Calculated properties

compound & space group & case & method & remark & energy of formation [eV per atom] & lab value \\
\hline
O4 Pb3 Sn1 & No. 107 & two-dimensional (2D) nanosheet, 1 monolayer & rVV10 & - & -1.18 & - \\
Bi2 In1 Sb1 Se3 Te3 & No. 8 & - & DFT-LDA & doubtful: it includes the strain energy of another functional's geometry & -0.25 & - \\
As3 P1 Pd2 & No. 1 & - & DFT (PBEsol) & - & -0.27 & - \\
Ba4 O12 Sn1 Ti3 & No. 160 & - & DFT (PBEsol) & doubtful: it includes the strain energy of another functional's geometry & -2.96 & - \\
Au5 Cu1 Sn6 & No. 12 & - & r2SCAN meta-GGA & doubtful: it includes the strain energy of another functional's geometry & -0.11 & - \\
Hg5 Se3 Te3 Zn1 & No. 8 & - & r2SCAN meta-GGA & - & -0.27 & - \\
Hf2 O8 Si1 Sn1 & No. 2 & - & MACE-MPA-0 (machine-learned potential) & - & -2.84 & - \\
Pt5 S7 Se3 & No. 156 & - & DFT-LDA & - & -0.50 & - \\
Al2 Ga1 In1 Sb4 & No. 160 & - & PET-MAD-S 1.6 (machine-learned potential) & - & -0.24 & - \\
TiO$_{2}$(B) & No. 12 & - & DFT (PBE) & doubtful: it includes the strain energy of another functional's geometry & -3.04 & TiO2 (rutile, P42/mnm): formation enthalpy -932 kJ/mol (298 K) \\
Ge5 Si3 Zr2 & No. 119 & - & DFT (PBE) & doubtful: it includes the strain energy of another functional's geometry & 0.29 & - \\
Zr4Sc2GaTe2 & Amm2 & - & SCAN & doubtful: it includes the strain energy of another functional's geometry & -0.76 & - \\